Simulation summary

NaZn(SO₄)F (C2/c)
functional: HSE
calculated band gap: 6.66 eV

MnFeGaO₄ (Imma)
functional: r2SCAN+U
max. atomic moment: 3.99 μB
magnetisation μ_0M: 0.00 T
energy of the lowest non-ferromagnetic order relative to the ferromagnetic state: -120 meV per magnetic atom
expt.: MnFeGaO4 (spinel, Fd-3m): saturation moment per atom = 0.0786 μB (slowly cooled)

BaPdBi (Pnma)
functional: r²SCAN
ρ: 8.68 g/cm^3
E_hull (compound itself excluded from the hull): 49 meV atom⁻¹
cohesive energy E_c: 3.61 eV/atom
density of states at the Fermi level: 0.80 per eV per atom

CdInAsS (P3m1)
functional: r2SCAN+rVV10, at 300 K with vibrations
r2SCAN volume at 300 K including vibrational effects: 26.83 Å3/atom

Na₂Ga₂GeS₆ (Fdd2)
functional: a fit to the RPA's screening (on r2SCAN's bands)
screening parameter: 1.18 Å⁻¹

Sc5AsSe4 (Immm), (105) surface
functional: r²SCAN
WF: 3.15 eV

MgZn₂Te₃ (Cc)
functional: HSE
ΔE_f: -0.75 eV/atom

Cr₂TeO₆ (P4₂/mnm)
functional: Boltzmann equation in r2SCAN
remark: without scattering by spins
ratio of κ_L in the most conductive direction to that in the least conductive at 300 K (Boltzmann transport, r²SCAN): 1.33
smallest principal value of the lattice thermal conductivity tensor at 300 K from the Boltzmann transport equation with r²SCAN: 36.83 W m-1 K-1
average lattice thermal conductivity at 300 K (r2SCAN): 40.8 W m-1 K-1